Simulation summary

With PBEsol on r2SCAN+rVV10 geometries, we obtain for a substrate-free Hf0.5Zr0.5O2 film 6 cation layers thick, cut parallel to the (101) plane of the tetragonal P42/nmc crystal (indexed on a 3.6 × 3.6 × 5.2 Å cell, Hf and Zr in alternate planes, with 2 H2O taken up on each face, doped with 2 Y for Hf and 1 O vacancy per 45 Å² cell, dopants in the second cation layer at the face with the higher vacuum level before doping) (remark: not checked against measurements; sensitive to the arrangement of H) a change on doping in the vacuum-level step (face with the higher vacuum level before doping minus face with the lower vacuum level before doping) of 0.40 eV. Calculations on the etch reaction ScF3(s) + CH3SH(g) → ScF2(SCH3)(g) + HF(g) of ScF3(s) [Pm-3m] with ωB97M-V//r2SCAN+rVV10 (remark: only r2SCAN+rVV10 has a lab check's verdict) yield an overall reaction energy per atom removed of 4.75 eV. With ωB97M-V/SMD//B3LYP-D4, we obtain for the aqueous cleavage of the Si-H bond of Si(GeH3)3-H (a cluster model of SiGe) by HF2⁻ with NH4⁺ (3 further explicit waters, etchant at 1 mol/L, its parts already together, associative path) (remark: this method missed its lab check; the change with temperature is unreliable) a Gibbs energy barrier at 80 °C (largest rise from the reactants or any minimum reached first) of 98.2 kJ/mol and a log10 of the Eyring rate per bond in s⁻¹ (80 °C, 1 mol/L of preassociated etchant) of -1.7. With ωB97M-V//ωB97X-D3(BJ), we obtain for the gas-phase abstraction Rh(EtCp)(chd) + Br → Rh(cyclo[CH2CHCHCHCHCH])(EtCp) + HBr (chd: 1,3-cyclohexadiene) (remark: this method missed its lab check on transition metals' reaction enthalpies) a reaction enthalpy at 298 K of -21.1 kJ/mol, a Gibbs energy of reaction at 100 °C and 1 bar of -34.3 kJ/mol, a Gibbs energy of reaction at 200 °C and 1 bar of -37.9 kJ/mol, a Gibbs energy of reaction at 300 °C and 1 bar of -41.6 kJ/mol and a Gibbs energy of reaction at 400 °C and 1 bar of -45.2 kJ/mol. Calculations on an O atom (bonded to 4 In; to 3 In without the defect; 2.83 Å from the defect) at an O vacancy with one H 2.8 Å away (charge -1; as H on metal; the missing O was bonded to 3 In; the metals nearest to the vacant site are In at 1.5 Å, In at 1.9 Å, In at 2.3 Å, In at 2.8 Å and In at 3.4 Å) in indium zinc oxide (amorphous, 5 In per 1 Zn) with HSE06 on r2SCAN geometries (remark: such values missed their lab check; a learned potential made the glass; metals trap two of the electrons, and in HSE06 such forms are almost never as stable as charge +1) yield a quadrupole coupling C_Q of ¹⁷O of -2.33 MHz. With LDA, we obtain for a bilayer of WSSe (Se-W-S from the bottom) on WSSe (S-W-Se from the bottom) sliding from AbA BcB to AbA CaC stacking (at +4% biaxial strain, sites lettered from the bottom, anions in capitals) (remark: the same calculation in r2SCAN+rVV10 missed its lab check) a width of a shear domain wall (Frenkel-Kontorova model) of 3.45 nm. With rev-vdW-DF2, we obtain for CH3OH* → CH3* + OH* on PF3-precovered Rh(111) (3.0 PF3/nm²) (lateral cell area: 1.01 nm²) a C-O distance in the transition state (breaking bond) of 1.97 Å, a magnitude of the transition state's imaginary frequency (rigid slab) of 555 cm-1, a net Bader charge on the adsorbate in the transition state of -0.09 e and a zero-point correction to the forward barrier of -0.13 eV. Calculations on free-standing monolayer 1H-MoS2 with a vacancy of one Mo and three of its S neighbours (cut from the upper face) (periodic sheet of 77 atoms per cell) with HSE06-D3(BJ) on r2SCAN+rVV10 geometries (remark: the defect has reconstructed, with an atom moved to another site) yield a calculated gap between the filled and empty levels at Γ of 1.43 eV. With ωB97X-D3(BJ), we obtain for the protolysis reaction TaI5(g) + CH3CH(CH3)OH(g) → Ta(CH3CH(CH3)O)I4(g) + HI(g) a Ta-I distance (reacting bond in the first reactant) of 2.61 Å, a Ta-I Mayer bond order (reacting bond in the first reactant) of 1.26, a Hirshfeld charge on the Ta in the first reactant of 0.34 e, a H-O distance (reacting bond in the second reactant) of 0.96 Å and a H-O Mayer bond order (reacting bond in the second reactant) of 0.98. Calculations on the gas-phase ligand exchange RuOF4 + AlI3 → RuOF3I + AlFI2 with ωB97X-D3(BJ) yield a Ru-I distance (new bond in the first product) of 2.52 Å, a Ru-I Mayer bond order (new bond in the first product) of 1.15, a Hirshfeld charge on the Ru in the first product of 0.83 e, a Al-F distance (new bond in the second product) of 1.64 Å, a Al-F Mayer bond order (new bond in the second product) of 1.14 and a Hirshfeld charge on the Al in the second product of 0.50 e. Calculations on the reaction Si-Si + H2S → Si-SH + H-Si of one molecule with one Si-Si bond in a-SiC:H with 42 at.% H (modeled as Si40C44H60) (at one 2.39 Å bond picked for a low product, with the attacked Si bonded to 2 C and 2 Si, and the leaving Si to 1 H, 2 C and 1 Si at angles of 98°, 116° and 116° to the bond, in the product) with r2SCAN+rVV10 (remark: the glass is a bond-switching model) yield a Bader charge of the attacked Si of 1.98 e, a Bader charge of the leaving Si of 2.72 e, a Bader charge of the molecule's S of -0.63 e and a Bader charge of the transferred H of -0.68 e. With PBEsol ΔSCF on r2SCAN+rVV10 geometries, we obtain for an F atom (bonded to 2 Ga of the surface) of reacted ClF3 (split into Cl (on As), F (on As) and 2 × F (on Ga)) on bare GaAs(110) surface (surface concentration Γ = 0.74 nm⁻²) (remark: not checked against measurements; other products may be lower) a core-level F 1s binding-energy shift (relative to F bonded to Cl in gaseous ClF3, a mean over 3 such atoms) of -3.50 eV. Calculations on N on O's site next to Zn on Ga's site in beta-Ga2O3 [C2/m] (in its lowest form at each charge) with r²SCAN (remark: not checked against measurements) yield a relaxation volume (charge 0) of 5.8 Å³, a slope of the formation energy with tensile biaxial strain in the (001) plane (charge 0) of -212 meV/% and a slope of the formation energy with tensile strain under uniaxial stress along [100] (charge 0) of -111 meV/%. Calculations on a complex of substitutional Hf on the Si site and a N vacancy in β-silicon nitride [P6_3/m, No. 176] (N sublattice position coordinated by 3 Si atoms, mean separation 1.74 Å, total spin magnetization 0 μB (charge state -1), 1 μB (charge state -2), metastable state of the -1 defect) with r²SCAN yield a mass-weighted displacement ΔQ between the charge states (-1/-2) of 1.58 amu^½ Å and a largest displacement of an atom between the charge states (-1/-2) of 0.09 Å. Calculations on substitutional Ir on the Si site in orthorhombic silicon carbodiimide nitride [Aea2, No. 41] with r²SCAN yield a Bader charge of the Ir atom (defect charge +2) of 1.61 e, a Bader charge of the Ir atom (defect charge +1) of 1.51 e, a Bader charge of the Ir atom (defect charge 0) of 1.36 e, a Bader charge of the Ir atom (defect charge -1) of 1.14 e, a Bader charge of the Ir atom (defect charge -2) of 0.91 e and a Bader charge of the Ir atom (defect charge -3) of 0.66 e. Calculations on the reaction Al(CH3)2Cl* → Al(CH3)2* + Cl* on Al/Co-terminated CoAl(110) precovered with 3.3 CH2CHCH2 per nm² (0.91 nm² cell) with RPBE//rev-vdW-DF2 (remark: the barrier may be too high, as the path starts above the reactants' lowest state; the layer rearranges into a higher form than its reference, and a lower one may exist; no saddle, and the path may rise further) yield an energy of the proposed path's top relative to the gas-phase reactant of 0.76 eV. Calculations on a Ga atom (bonded to 4 O; 2.86 Å from the defect) at an O vacancy with one H 3.9 Å away (charge +1; as H on metal; the missing O was bonded to 3 Ga; the metals nearest to the vacant site are Ga at 1.8 Å, Ga at 2.1 Å, Ga at 2.4 Å, Ga at 2.9 Å and Ga at 3.2 Å) in amorphous Ga-Zn oxide (Ga:Zn = 5:1) with LAK on r2SCAN geometries (remark: such values missed their lab check; a learned potential made the glass) yield a quadrupole coupling C_Q of ⁷¹Ga of -19.2 MHz. With PBEsol ΔSCF on r2SCAN+rVV10 geometries, we obtain for a surface O atom (bonded to Zn, and to In of the adsorbate; accepting an H bond from O; 0.6 Å above the adsorbate-free surface's top heavy atom) beside the adsorbed product of the step O-In(NMe2)2* + H2O → O-In(NMe2)(OH)* + HNMe2 (earlier: In(NMe2)3 monomer binds at O-H and loses NMe2 as HNMe2) on hydroxylated wurtzite ZnO(0001), with 5.6 bridging OH per nm² (coverage 0.92 per nm²) (remark: its lab check passed, but had no case like this; the slab has an unscreened polarization field; the slab's own field lowers the top's lines by roughly 0.2 eV against the substrate's; the product may have lower forms) a core-level O 1s binding energy (from the vacuum level of the adsorbate-free surface, calibrated to one measured line) of 532.22 eV and a core-level O 1s binding-energy shift (relative to the substrate's own line) of -1.30 eV. With r2SCAN-D4/SMD//B3LYP-D4, we obtain for the Sn–O scission reaction between H3PO4 and a water-solvated tin silicate cluster (Sn(OH)3-OSi(OH)3) (explicit solvation by 3 further H2O, 1 mol dm⁻³ etchant, mechanism in which the metal first coordinates the new ligand) (remark: this method missed its lab check; includes the metal's uptake of water; the metal may hold too few waters; forms with a further bridge, which can be much lower, were left out) a Gibbs energy of the reactant complex relative to the separated reactants (25 °C) of -54.6 kJ/mol, a Gibbs energy of the first transition state relative to the separated reactants (Sn-O forms and H transfer, 25 °C) of -23.6 kJ/mol and a Gibbs energy of the product complex relative to the separated reactants (25 °C) of -74.4 kJ/mol. With r²SCAN, we obtain for cleavage along a (111) plane doped with Bi at Cu sites in cubic copper [Fm-3m, No. 225] (Bi on the relaxed fracture surface, cleaved across a 2.06 Å interplanar gap, 18.09 Bi atoms/nm² in the plane (1 per primitive planar cell), neutral supercell) a work function (of the face with Bi) of 3.36 eV. Calculations on Pca2₁ ZrO2 with 3.12% V on cation sites and 1.56% N on anion sites (fully relaxed, one Zr31VO63N special quasirandom structure (SQS), single-domain, x_1 along the long axis and x_3 along P, with P referenced to fluorite) with r2SCAN+rVV10 (remark: not checked against measurements) yield a piezoelectric constant d31 of -4.1 pm/V, a piezoelectric constant d32 of -3.4 pm/V, a piezoelectric constant d15 of -4.2 pm/V and a piezoelectric constant d24 of 8.6 pm/V. Calculations on the isolated Sn adatom on Ru(0001) at an A step (square microfacet) with r2SCAN+rVV10 (remark: the slab's magnetism may be an artefact) yield an energy at the step's foot relative to the terrace of -1.089 eV. With rev-vdW-DF2, we obtain for a parallel bilayer of CdI2-type ZnBr2 on ZrS2 in AbC CaB stacking (stacking listed bottom to top, anions in uppercase, layers strained to a common in-plane lattice constant) (remark: not checked against measurements; sensitive to the choice of valence shells) an energy relative to AbC AbC stacking of 61.94 meV per unit cell and an interlayer spacing between the facing atomic planes of 3.635 Å. Calculations on Fe at an interstitial site in cubic ordered Mg0.25Zn0.75Se [P-43m, No. 215] (ordered alloy) with r²SCAN yield a distance from the Fe atom to its nearest neighbour, Se (charge +3) of 2.42 Å, a distance from the Fe atom to its nearest neighbour, Se (charge +2) of 2.48 Å, a distance from the Fe atom to its nearest neighbour, Se (charge +1) of 2.35 Å and a distance from the Fe atom to its nearest neighbour, Se (charge 0) of 2.35 Å. Calculations on WF6 adsorbed on bare GaSb(110) (coverage 0.63 per nm², intact) with RPBE-D3//r2SCAN+rVV10 (remark: the same calculation in r2SCAN+rVV10 missed its lab check; the gap nearly closes, so it's sensitive to the cell and method) yield an adsorption energy (negative if bound) of -0.43 eV. With HISS + one-dimensional multiphonon theory with HSE06 coupling, we obtain for substitutional As on the Al site in aluminum nitride (spin state with total moment 1 μB for defect charge -1 and 0 μB for defect charge -2) (remark: one charge is never the lowest (negative U); such values missed their lab check badly, and real capture can be far faster) a direct multiphonon capture cross-section at 300 K (electron capture at charge -1) of 1.2e-18 cm². With a mean-field microkinetic model on r2SCAN+rVV10//rev-vdW-DF2 (worse than guessing on published processes), we obtain for thermal atomic layer deposition of Mo on the (110) face of molybdenum from dicarbonyl(η5-cyclopentadienyl)nitrosylmolybdenum and then N2O (doses: 10 Pa for 2 s then 100 Pa for 10 s, with 5 s purges) (remark: this model missed its lab check; the model has no sink for the precursor's carbon, so any that stays limits growth; saturation is unsure, as dense layers rebuild the surface; no growth of Mo, with solid MoO2 favoured; that may be false, as this functional puts deposition too far uphill; a gap in growth may be false, as a full layer can jam in the model) a net Mo growth per cycle (400 °C) of 0.0054 atoms/nm². Calculations on Zn in solid solution in cubic tantalum metal [Im-3m, No. 229] with RPBE on r2SCAN geometries (remark: the same calculation in r2SCAN missed its lab check) yield an equilibrium activation energy of diffusion as an interstitial, from its most stable site of 3.66 eV. Calculations on an O atom (bonded to H and C, and to La of the surface; donating an H bond to O) of intact adsorbed MeOH on hydroxylated hexagonal La2O3(0001), with 10.0 OH per nm² (coverage 0.83 per nm²) with r2SCAN on r2SCAN+rVV10 geometries (remark: one of several forms of this termination; the surface is metastable, as it has a lower form; a bond of the surface opens; a little less sure, as it converged slowly) yield a Bader charge of O (with the core hole, counting its charge) of -0.75 e and an adsorbate's gain of Bader electrons with the core hole (which overstates the charge transfer) of 0.18. Calculations on substitutional Pd on the C site in hexagonal tungsten carbide [P-6m2, No. 187] with r²SCAN (remark: not checked against measurements) yield a solution energy (against bulk Pd and diamond) of 8.02 eV. With ωB97X-D3(BJ) (ωB97X-V for some structures), we obtain for W(CH3O)Cl5 + CH3OH → W(CH3O)2Cl4 + HCl (gas-phase protonolysis) an activation entropy at 298 K and 1 bar (from separated reactants, singlet path) of -179.5 J/(mol K) and a zero-point contribution to the activation enthalpy (from separated reactants, singlet path) of 0.1 kJ/mol. Calculations on Cd on Ti's site in cubic SrTiO3 [Pm-3m] with r2SCAN with HSE06 band edges (remark: the host's gap is unsure; the carriers probably lie mostly on the host's atoms) yield a transition level above valence band (0/-2) of 0.73 eV and a transition level below conduction band (0/-2) of 2.60 eV.